Computed values

Task: estimate the r2SCAN meta-GGA result for ClSbSr2 [R-3m, no. 166].
Answer: minimum optical phonon frequency ω_min at the Γ point (imaginary modes negative) 68.81 cm⁻¹